DFT results

At the Boltzmann equation in PET-MAD, on a structure that the potential relaxed and DFT didn't level, monoclinic stannic oxide [C2/m, no. 12] (temperature: 300) shows a share of the lattice thermal conductivity that is tunnelling between modes at 300 K by the Boltzmann equation in a learned potential of 1 %, a share of the heat-carrying phonons' scattering that is by four-phonon collisions at 300 K by the Boltzmann equation in a learned potential of 4 % and a free path beyond which half of the heat is carried at 300 K by the Boltzmann equation in a learned potential of 91.0 nm.